Calculated properties

RhAgCu2 (Pmm2) / LDA / calculated energy band gap 0.00 eV
Sr2Cu (I4/mmm, No. 139) / r²SCAN+SOC / average volume per atom 35.0 A^3/atom
ZrSHCl (R3m) / LDA / direction-averaged hole mass mh (harmonic mean) 0.826 m_e / Voigt–Reuss–Hill shear modulus 33.51 GPa / VRH Young's modulus 83.68 GPa / c11 202.7 GPa / c12 56.57 GPa
MgLaPd2 (P4/mmm, No. 123) / PBEsol / ΔEf -0.66 eV/atom
BaPdCdGa (R3m, No. 160), with the lattice vectors of BaPdInGa / HSE06 / lowest Γ-point phonon frequency excluding acoustic modes (imaginary reported as negative) 56.69 1/cm
Cs5CuSbAs (R3m, No. 160) / r2SCAN / average volume per atom 41.9 A^3/atom
LiCuGa2Se2S2 (C2), +2.4% biaxial strain in the (010) plane / r2SCAN / E_strained − E_unstrained 5.024 meV/atom / mean biaxial stress (tension positive) 1.567 GPa
Ga3BP4 (P-4m2, No. 115) / PBEsol / lowest Γ-point phonon frequency excluding acoustic modes (imaginary reported as negative) 86.09 1/cm
Pb3Ge7 (R3m, No. 160) / PBEsol / average volume per atom 27.1 A^3/atom
BeZnCd2S2Se2 (Pm, No. 6) / WC / electron band mass 0.14 m_e
Sc4AlGaN2 (P-6m2) / PET-OMat-S (machine-learned potential) / c44 64.70 GPa / Voigt-Reuss-Hill Poisson ratio ν_VRH 0.227 / polycrystalline longitudinal elastic wave velocity vl 6.840 km/s / transverse wave speed cT in a polycrystalline solid 4.065 km/s / Debye characteristic temperature from elastic data 530.5 K
Hf4C2SbP (P-6m2, No. 187) / PET-OMat-S (machine-learned potential) (remark: without LO-TO splitting) / highest optical phonon frequency at Γ 529 1/cm
RbHgBiCl6 (P312, No. 149) / MACE-MPA-0 (machine-learned potential) / Voigt–Reuss–Hill shear modulus 3.83 GPa / VRH Young's modulus 10.24 GPa / c11 25.55 GPa / c12 14.53 GPa / c13 6.88 GPa / c33 8.31 GPa
Nb4Se3S (P-6m2, No. 187) / HSE12s+SOC / calculated energy band gap 0.00 eV
MgLuCu2 (Fm-3m) / SevenNet-l3i5 (machine-learned potential) (remark: without LO-TO splitting) / highest optical phonon frequency at Γ 231 1/cm
Pb4ZnS3Se2 (I4mm, No. 107) / r2SCAN / volumetric mass density 7.236 g/cm³ / mean distance to the closest neighbouring atom 2.660 angstrom / cell parameter a 4.222 angstrom / average Zn-site bond length (6 nearest neighbors) 2.801 angstrom